Calculated properties

crystal; system; theory; remark; result
fluorinated monoclinic HfO2(001) surface with 7.6 bridging F atoms per nm²; N atom (bonded to N) of intact adsorbed N2O, adsorbed at a surface density of 0.95 × 10¹⁴ per cm²; r2SCAN ΔSCF on r2SCAN+rVV10 geometries; "not checked against measurements; one of several forms of this termination; the surface is metastable, as it has a lower form; less sure, as electrons probably drifted into a level that the hole pulls down"; "core-level N 1s binding-energy shift (relative to N bonded to N in gaseous N2O) -0.41 eV; final-state (screening) part of the N 1s shift (relative to N bonded to N in gaseous N2O) -1.76 eV"
GaN; aluminum-lithium pair (Al_Ga–Li_i), charge +1, atom: N with 1 Al at 1.92 Å, 1 Li at 1.97 Å and 3 Ga at 2.00 to 2.02 Å, 1.9 Å from the defect; HSE06 ΔSCF on r2SCAN geometries; such values missed their lab check; core-level N 1s binding-energy shift (relative to the perfect crystal) 0.54 eV
bare Ru(0001); N atom (bonded to C and Mo, and to Ru of the surface) of intact adsorbed Mo(NtBu)2(NMe2)2, coverage 0.63 per nm²; r2SCAN ΔSCF on r2SCAN+rVV10 geometries; "not checked against measurements; partly dissociated, with a bond stretched by over 18%"; "core-level N 1s binding-energy shift (relative to N bonded to C and Mo in gaseous Mo(NtBu)2(NMe2)2, after adding the adsorbate-free surface's work function) -0.02 eV; initial-state part of the N 1s shift (relative to N bonded to C and Mo in gaseous Mo(NtBu)2(NMe2)2, after adding the adsorbate-free surface's work function) 2.34 eV; final-state (screening) part of the N 1s shift (relative to N bonded to C and Mo in gaseous Mo(NtBu)2(NMe2)2, after adding the adsorbate-free surface's work function) -2.36 eV"
c-BN; beryllium-carbon pair (Be_B–C_B), charge 0, atom: N with 1 C at 1.46 Å, 2 B at 1.56 to 1.57 Å and 1 Be at 1.68 Å, 1.5 Å from the defect; r2SCAN ΔSCF; such values missed their lab check; "core-level N 1s binding-energy shift (relative to the perfect crystal) 0.27 eV; initial-state part of the N 1s shift (relative to the perfect crystal) 0.24 eV; final-state (screening) part of the N 1s shift (relative to the perfect crystal) 0.03 eV"
(101) face of alpha-cristobalite (SiO2) bearing 4.9 fluorine atoms per square nanometer; N atom (bonded to 2 C and Si) of intact adsorbed SiMe2(NMe2)2, adsorbed at a surface density of 0.61 × 10¹⁴ per cm²; HSE06 ΔSCF on r2SCAN+rVV10 geometries; not checked against measurements; core-level N 1s binding-energy shift (relative to N bonded to 2 C and Si in gaseous SiMe2(NMe2)2) 1.24 eV
β-Si3N4(0001) (6.0 NH2/nm², 6.0 NH/nm²); "N atom (in C2H10N3Si; bonded to 2 C and Si) of the adsorbed product of the step N-SiH(NMe2)2* + N2H4 → N-SiH(NMe2)(NHNH2)* + HNMe2 (earlier: SiH(NMe2)3 binds at N-H and loses NMe2 as HNMe2), adsorbed at a surface density of 0.67 × 10¹⁴ per cm²"; HSE06 ΔSCF on r2SCAN+rVV10 geometries; "not checked against measurements; the product may have lower forms"; core-level N 1s binding-energy shift (relative to N bonded to 2 C and Si in gaseous SiH(NMe2)3) -1.01 eV